Calculated properties

Nb2NiSeS4 (No. 63), (010)-oriented surface by BEEF-vdW, on RPBE's structures → ΔE_ads of H* (DFT, BEEF-vdW) 0.35 eV
Cu2Sb-type MnAlGe (P4/nmm), (111) surface, slab: large by BEEF-vdW, on RPBE's structures → ΔE_ads of H* (DFT, BEEF-vdW) -0.40 eV, ΔE_ads of S* (DFT, BEEF-vdW) -1.75 eV, E_ads(H) − E_ads(S) (BEEF-vdW) 1.35 eV
Ti3S4 (C2/m), (101) surface, slab: large by BEEF-vdW, on RPBE's structures → ΔE_ads of H* (DFT, BEEF-vdW) 0.64 eV
ScWC2 (No. 227), (100)-oriented surface by BEEF-vdW, on RPBE's structures → ΔE_ads of H* (DFT, BEEF-vdW) -0.41 eV
Ti2CuAuSi2 (No. 115), (111)-oriented surface by BEEF-vdW, on RPBE's structures → ΔE_ads of H* (DFT, BEEF-vdW) -0.15 eV
NbGaGe (Fdd2), (113) surface, slab: large by BEEF-vdW, on RPBE's structures → ΔE_ads of H* (DFT, BEEF-vdW) -0.40 eV, ΔE_ads of N* (DFT, BEEF-vdW) -1.31 eV, E_ads(H) − E_ads(N) (BEEF-vdW) 0.91 eV
Chevrel-phase Mo3S4, (10-11)-oriented surface, slab: large by BEEF-vdW, on RPBE's structures → ΔE_ads of H* (DFT, BEEF-vdW) 0.18 eV
Pd3Cu3Zn2Al4 (P-3m1), (11-20) surface, slab: large by BEEF-vdW, on RPBE's structures → ΔE_ads of H* (DFT, BEEF-vdW) 0.13 eV, adsorption energy ΔE_ads of CO calculated with the BEEF-vdW functional -0.45 eV, difference in adsorption energies (H minus CO) at the BEEF-vdW level 0.58 eV